the gas-phase dissociative ionization e⁻ + GeFI3 → GeI3⁺ + F + 2 e⁻
functional: ωB97M-V//ωB97X-D3(BJ)
remark: not checked against measurements
minimum energy thermochemically required for the reaction at 0 K: 12.43 eV